NiPRe (P-62m, hexagonal) was studied in PET-OMat-S (machine-learned potential) (remark: without LO-TO splitting), where its top optical phonon equals 435 cm-1.
Within MACE-MPA-0 (machine-learned potential), Au3KO2 (P-3m1, trigonal) (on the lattice of RbAu3O2) (remark: without LO-TO splitting) is found to have a top optical phonon of 470 cm-1.
AlB4N5 (R3m) was studied in PET-MAD-S 1.6 (machine-learned potential) (remark: without LO-TO splitting), where its top optical phonon equals 1248 cm-1.
Ge2Si3Sn (P3m1, trigonal) (+1% biaxial strain in the (0001) plane) was studied in PET-MAD-S 1.6 (machine-learned potential) (remark: without LO-TO splitting), where its top optical phonon equals 468 cm-1.